DFT results

formula & symmetry & theory & shortest distance from Al to another atom [Å] \\
\hline
monoclinic AlSBr & P2$_{1}$/m & HSE06+D3 & 2.233 \\